Computed values

r2SCAN+rVV10 gives the reaction In-O + NH3 → In-NH2 + H-O of one molecule with one In-O bond in amorphous In2O3 (at one 2.24 Å bond picked as typical, with the attacked In bonded to 6 O, and the leaving O to 4 In at angles of 99°, 100° and 103° to the bond, at the transition state) (remark: a learned potential made the glass; other bonds change too; the attacked bond doesn't fully break) a net Bader charge of the indium atom under attack of 1.88 e, a partial charge (Bader) on the leaving O of -1.30 e, an AIM charge on the nitrogen atom from the reactant molecule of -1.35 e and an AIM charge on the hydrogen atom being transferred of 0.57 e.